Simulation summary

Within r²SCAN + harmonic transition-state theory, V_O defect in the interface region of a-Al2O3 on a-InGa3Zn2O8 (2.0 Å into the amorphous Al2O3 from interface 1, total charge +2, reaction: H in the O vacancy + H on a nearby anion → the vacancy + H2) (remark: one path at one site in one model; only H's modes are counted; no tunnelling; not checked against measurements) is found to have a kinetic isotope effect on the forward rate, hydrogen over deuterium (at 125 °C) of 3.2, a kinetic isotope effect on the forward rate, hydrogen over deuterium (at 400 °C) of 2.1, a kinetic isotope effect on the reverse rate, hydrogen over deuterium (at 125 °C) of 2.2 and a kinetic isotope effect on the reverse rate, hydrogen over deuterium (at 400 °C) of 2.0.